Simulation summary

Formula & Case & Theory & Remark & Result \\
\hline
reaction CHCHCCHCHO* + O* → CCHCCHCHO* + OH* on the Ru(0001) surface & - & r2SCAN+rVV10//rev-vdW-DF2 & not checked against measurements & reaction energy (each species adsorbed separately) 0.52 eV \\
a-Si$_{3}$N$_{4}$ with 4.3 NH$_{2}$/nm² and 4.3 NH/nm² & reaction [CHO2]* + HfCl4 → Cl* + [CHO2]HfCl3 at a full inhibitor layer of HCOOH (bound by HCOOH + NH2* → CHO2* + NH3; 4.3 per nm²), less one molecule per cell,, surface cell area 1.16 nm² & ωB97M-V//r2SCAN+rVV10 & not checked against measurements; its edge-sharing tetrahedra may be unusually reactive; one patch of a glass that a learned potential made; the slab has a lower form & reaction energy (from the separated reactants to the adsorbed products) -1.00 eV; reaction energy (from the separated reactants to the separated products) 0.31 eV \\
amorphous HfO$_{2}$ film surface with an areal OH density of 6.7/nm² & reaction O-H* + Ru(EtCp)2 → O-Ru(EtCp)* + EtCpH (Ru(EtCp)2 = bis(ethylcyclopentadienyl)ruthenium) at a full inhibitor layer of ethanol (bound by EtOH + OH* → C2H5O* + H2O; 5.9 per nm²), less one molecule per cell,, surface cell area 1.19 nm² & HSE06-D3(BJ)//r2SCAN+rVV10 & not checked against measurements; one patch of a glass that a learned potential made & reaction energy (from the separated reactants to the adsorbed products) 1.98 eV; reaction energy (from the separated reactants to the separated products) 2.58 eV \\
dissociation of adsorbed CH$_{3}$CH(CH$_{3}$)OH into adsorbed CH$_{3}$CH(CH$_{3}$)O and H on W(110) & - & optB88-vdW//rev-vdW-DF2 & not checked against measurements & reaction energy (each species adsorbed separately) -1.51 eV \\
α-cristobalite SiO2(101) with 4.9 single silanols per nm² & reaction O-SiH(NMe2)2* + O → O-SiH(NMe2)(NMeCH2)* + OH (hydrogen abstraction by a radical; following O-H* + SiH(NMe2)3 → O-SiH(NMe2)2* + HNMe2; the grafted Si is bonded to one O of the surface), 1.63 nm² cell & RPBE//r2SCAN+rVV10 & not checked against measurements & reaction energy (from the separated reactants to the separated products) -0.72 eV; reaction energy (from the separated reactants to the separated products, at the best site found) -0.77 eV \\
dissociation of adsorbed Mo(NH)(CO) into adsorbed MoN(CO) and H on Mo/N-terminated β-Mo$_{2}$N(001) & - & optB88-vdW//rev-vdW-DF2 & this method puts whole depositions too far uphill & reaction energy (each species adsorbed separately) 0.25 eV \\
bare Cu(111) & reaction SiH3(NiPr2) → C6H16NSi* + H* (by C-H scission; SiH3(NiPr2) = (diisopropylamino)silane), 0.88 nm² cell & RPBE//r2SCAN+rVV10 & not checked against measurements & reaction energy (from the separated reactants to the adsorbed products) 1.73 eV \\
cyclo[CCHCHCHCHCH]_ad + O_ad → cyclo[CCCHCHCHCH]_ad + OH_ad on the (211) surface of Rh & - & rev-vdW-DF2 & not checked against measurements & reaction energy (each species adsorbed separately) 0.02 eV \\
reaction AlH(N(CH3)2)2* → AlH(N(CH3)2)* + N(CH3)2* on Al/Sc-terminated Al3Sc(111) & - & RPBE//rev-vdW-DF2 & this method puts whole depositions too far uphill & reaction energy (each species adsorbed separately) 0.37 eV \\
acac-release step SiH$_{2}$OC(CH$_{3}$)(CHC(CH$_{3}$)(O))* ⟶ acac* + SiH$_{2}$* at the Mo(110) surface & acac: acetylacetonate & r2SCAN+rVV10//rev-vdW-DF2 & not checked against measurements & reaction energy (each species adsorbed separately) -0.68 eV \\
the reaction SiI3* → SiI2* + I* on Si-terminated C54-TiSi2(111) & - & rev-vdW-DF2 & not checked against measurements & reaction energy (each species adsorbed separately) -0.21 eV \\
reaction Ti(N(CH3)2)2(NH2)Cl2* → Ti(N(CH3)2)2(HCl)(NH)Cl* on N/Ti-terminated TiN(100) & - & optB88-vdW//rev-vdW-DF2 & this method puts whole depositions too far uphill & reaction energy (each species adsorbed separately) 1.42 eV \\
cyclo[CCCH$_{2}$CH$_{2}$CH(O)CCHCH$_{2}$]* → CCHCH$_{2}$CCCH$_{2}$CH$_{2}$CHO* on Ir(211) & - & rev-vdW-DF2 & not checked against measurements & reaction energy (each species adsorbed separately) -0.65 eV \\
bond scission of adsorbed Ta(C$_{2}$H$_{5}$)I$_{4}$ that gives TaI$_{4}$* and C$_{2}$H$_{5}$* on the Al-terminated (110) surface of Al$_{3}$Ta & - & optB88-vdW//rev-vdW-DF2 & this method puts whole depositions too far uphill & reaction energy (each species adsorbed separately) -1.08 eV \\
cleavage of a bond to Cl in SiClOCH(CH$_{2}$N(CH$_{3}$)$_{2}$)(CH$_{3}$)* forming SiOCH(CH$_{2}$N(CH$_{3}$)$_{2}$)(CH$_{3}$)* and Cl* on δ-Ni$_{2}$Si(100) with Ni termination (lattice constants b < a < c) & - & optB88-vdW//rev-vdW-DF2 & not checked against measurements & reaction energy (each species adsorbed separately) 0.13 eV \\
Si(100)-(2×1), with one H on each dimer atom & etch step F2(g) → F (on a further Si and a further Si) + F (on a further Si), with the surface's Si-Si and Si-Si parted (the first reaction of F2 near the Si-O back bond of (*O)(*Si)(*SiH)SiH; O inserted in one of its back bonds), 1.18 nm² cell & RPBE//r2SCAN+rVV10 & not checked against measurements & reaction energy (from the separated reactants to the product) -4.51 eV \\
NH* → H* + N* on Al/Ni-terminated NiAl(110) & - & optB88-vdW//rev-vdW-DF2 & not checked against measurements & reaction energy (each species adsorbed separately) 0.49 eV \\
the reaction SiH3F* → SiH3* + F* on Si-terminated NiSi2(111) & - & optB88-vdW//rev-vdW-DF2 & not checked against measurements & reaction energy (each species adsorbed separately) -0.82 eV \\
amorphous Al$_{2}$O$_{3}$ film surface with an areal OH density of 7.2/nm² & reaction [C2H5O]* + HfCl4 → Cl* + [C2H5O]HfCl3 at a full inhibitor layer of ethanol (bound by EtOH + OH* → C2H5O* + H2O; 5.4 per nm²), less one molecule per cell,, surface cell area 1.11 nm² & HSE06-D3(BJ)//r2SCAN+rVV10 & not checked against measurements; one patch of a glass that a learned potential made; the slab has a lower form & reaction energy (from the separated reactants to the separated products) 0.12 eV \\
the reaction chd* → cyclo[CH2CHCHCHCHCH]* + H* on Ru/Si-terminated CsCl-type RuSi(110) & chd: 1,3-cyclohexadiene & RPBE//rev-vdW-DF2 & not checked against measurements & reaction energy (each species adsorbed separately) 0.33 eV \\
conversion of Ta(NH$_{2}$)I* + H* to Ta(NH$_{2}$)* + HI* on the N termination of ε-TaN(10$\bar{1}$1) & - & r2SCAN+rVV10//rev-vdW-DF2 & this method puts whole depositions too far uphill & reaction energy (each species adsorbed separately) 2.73 eV \\